Computed values

crystal, space group, theory, result
tetragonal EuIrGeH, "P4/nmm, tetragonal", DFT-r2SCAN, Eu-projected spin moment magnitude from a calculation with spin-orbit coupling 6.47 μB; total ms (with SOC) 6.77 μB per formula unit
CeThPt6, P4/mmm, DFT-r2SCAN, Ce-projected spin moment magnitude from a calculation with spin-orbit coupling 0.39 μB
rhombohedral CePaN₂, "R3̄m, rhombohedral", DFT-r2SCAN, Ce-projected spin moment magnitude from a calculation with spin-orbit coupling 0.58 μB
W6Mo5Mn, P-1, DFT-r2SCAN, Mn-projected spin moment magnitude from a calculation with spin-orbit coupling 3.26 μB
monoclinic Pu₂Cl₅, "C2/c, monoclinic", r²SCAN+U, Pu-projected spin moment magnitude from a calculation with spin-orbit coupling 4.99 μB; total ms (with SOC) 10.72 μB per formula unit
monoclinic Ba₂PuO₂(AsO₄)₂, "C2/m, monoclinic", r²SCAN+U, Pu-projected spin moment magnitude from a calculation with spin-orbit coupling 1.55 μB; total ms (with SOC) 1.92 μB per formula unit
triclinic TlPa₂Cl₈, "P1̄, triclinic", r²SCAN+rVV10, Pa-projected spin moment magnitude from a calculation with spin-orbit coupling 1.23 μB; total ms (with SOC) 2.80 μB per formula unit
Cs2Cu2PuO6, R-3m, DFT-r2SCAN, Cu-projected spin moment magnitude from a calculation with spin-orbit coupling 0.41 μB; Pu-projected spin moment magnitude from a calculation with spin-orbit coupling 1.55 μB; O-projected spin moment magnitude from a calculation with spin-orbit coupling 0.17 μB
tetragonal Co₃RuIr₄, "P4/mmm, tetragonal", DFT-r2SCAN, Co-projected spin moment magnitude from a calculation with spin-orbit coupling 1.94 μB; Ru-projected spin moment magnitude from a calculation with spin-orbit coupling 0.21 μB; total ms (with SOC) 2.24 μB per formula unit
cubic SrPt₃Rh₄O₁₂, "Im3̄, cubic", DFT-r2SCAN, Pt-projected spin moment magnitude from a calculation with spin-orbit coupling 0.18 μB; total ms (with SOC) 1.54 μB per formula unit
monoclinic CsTlNpTe₃, "P2₁/m, monoclinic", r²SCAN+rVV10, Np-projected spin moment magnitude from a calculation with spin-orbit coupling 3.34 μB
tetragonal CoIrZn, "I4mm, tetragonal", DFT-r2SCAN, Co-projected spin moment magnitude from a calculation with spin-orbit coupling 1.93 μB; Ir-projected spin moment magnitude from a calculation with spin-orbit coupling 0.56 μB; total ms (with SOC) 2.36 μB per formula unit
tetragonal Ti₂FeNiPt₂Ga₂, "P4̄m2, tetragonal", DFT-r2SCAN, Fe-projected spin moment magnitude from a calculation with spin-orbit coupling 2.30 μB
trigonal Ni₇IrPt₄, "P3̄m1, trigonal", DFT-r2SCAN, Pt-projected spin moment magnitude from a calculation with spin-orbit coupling 0.18 μB
triclinic Zn₂FeWO₆, "P1, triclinic", r²SCAN+U, Fe-projected spin moment magnitude from a calculation with spin-orbit coupling 3.40 μB
orthorhombic CeEuNi₂Sn₄, "Amm2, orthorhombic", DFT-r2SCAN, Ce-projected spin moment magnitude from a calculation with spin-orbit coupling 1.02 μB; Eu-projected spin moment magnitude from a calculation with spin-orbit coupling 6.80 μB